Simulation summary

At the HSE06 level, Ba4Sr3O2(O2)5 (C2/c) shows a calculated least direct gap of 3.95 eV, a calculated band gap with spin-orbit coupling of 3.61 eV, a density of 5.21 g/cm³ and an energy above competing phases of 63 meV/atom.

At the r²SCAN level, LaAl3C3 (P-6m2) shows a calculated least direct gap of 1.04 eV.

According to HSE06, FeAlN2 (P3m1) has a calculated least direct gap of 2.87 eV.

According to HSE06, AgSbSiO5 (Pnna) has a calculated least direct gap of 3.61 eV and a calculated band gap with spin-orbit coupling of 3.55 eV.

According to HSE06, GdBi11O12(CO3)(SO3)5 (P1) has a calculated least direct gap of 3.79 eV.

According to HSE06, NiV2O6 (Pmma) has a calculated least direct gap of 3.59 eV, a density of 3.65 g/cm³ and an energy above competing phases of 29 meV/atom.

At the HSE06 level, FeGa2S4 (I-4) shows a calculated least direct gap of 3.06 eV and a calculated band gap with spin-orbit coupling of 2.95 eV.

At the HSE06 level, In2VO4(AsO4) (Pmc21) shows a calculated least direct gap of 4.43 eV.

According to HSE06, ordered WSe1.5S0.5 (P63/mmc) has a calculated least direct gap of 2.02 eV, a calculated band gap with spin-orbit coupling of 1.71 eV, a density of 7.83 g/cm³ and an energy above competing phases of 1 meV/atom.

At the r²SCAN level, GeTa4O12 (I-4) shows a calculated least direct gap of 3.88 eV.

At the HSE06 level, Y4Cd3F18 (I-43m) shows a calculated least direct gap of 6.81 eV.

According to HSE06, ThB2O5 (Pmn21) has a calculated least direct gap of 5.95 eV and a density of 7.75 g/cm³. Experiment gives ThB2O5 (monoclinic, C2/m) a density of 5.502 g/cm³ (calculated from lattice constants, X-ray).